DFT results

SevenNet-0 (machine-learned potential) run on In₅C₃N (No. 186) finished: atomic volume = 16.7 Å³ per atom
LDA run on Zn₅HgSTe₃Se₂ (No. 6) finished: conduction-band effective mass = 0.06 mₑ